At the PET-OMat-S (machine-learned potential) level, RbCsTeI₆ in F4̄3m, no. 216 (uniaxial strain ∥ [001]: +4.5%, transverse dimensions constant) shows an E_strained − E_unstrained of 3.350 meV per atom and a tension-positive uniaxial stress of 0.416 GPa.
At the HSE06 level, K₃PS₄ (potassium tetrathiophosphate) in I4̄2m, no. 121 shows a computed E_gap of 3.66 eV.
At the r2SCAN level, Ba2BiTaO6 in R-3 (remark: doubtful: the cell is unstable against strain in DFT) shows a second-order elastic constant C11 of 115.9 GPa, a second-order elastic constant C12 of 214.7 GPa, a second-order elastic constant C13 of 95.40 GPa, a second-order elastic constant C33 of 191.2 GPa and a second-order elastic constant C44 of -49.11 GPa.
At the SevenNet-0 (machine-learned potential) level, PbSrGe2O6 in P4/mmm shows a lowest Γ-point phonon frequency excluding acoustic modes (imaginary reported as negative) of -38.40 cm-1.
According to r²SCAN+rVV10, SnHfSSe₃ in P3m1, no. 156 has a formation energy per atom of -1.03 eV/atom.
According to PET-MAD-S 1.6+D3(BJ) (machine-learned potential), ordered W₀.₅Mo₀.₅S₁.₂₅Se₀.₇₅ in P3m1, no. 156 ((0001)-plane biaxial strain: +3.6%) (remark: without LO-TO splitting) has a highest phonon wavenumber at q = 0 (without LO–TO splitting) of 415 cm-1.
According to MACE-MPA-0 (machine-learned potential), NiIrSi₄ in R3̄m, no. 166 (remark: without LO-TO splitting) has a highest phonon wavenumber at q = 0 (without LO–TO splitting) of 339 cm-1.
At the PBE+D3(BJ) level, NbTa₂Te₆ in Cm, no. 8 ((100)-plane biaxial strain: +0.75%) shows a unit-cell edge length a of 14.41 Å, a lattice constant b of 3.626 Å, a unit-cell parameter c of 9.276 Å, a ρ of 8.907 g/cm^3, a mean nearest-neighbour (NN) spacing of 2.741 Å and a shortest center-to-vertex distance in the Nb coordination polyhedron of 2.671 Å.